Simulation summary

crystal	case	functional	remark	ΔRA relative to the clean boundary [fΩ m²]	areal resistance [fΩ m²]	average reflection probability R [%]	G/A (Landauer) [×10¹⁵ S/m²]
substitutional Co on Sc sites at the Σ5 (310)[001] STGB in L1₂ Al3Sc	segregant areal density 0.95 nm^-2	PBEsol + Landauer transport	the same calculation in r2SCAN missed its lab check on pure metals' clean boundaries; may not be converged	0.31	2.07	54.6	0.2637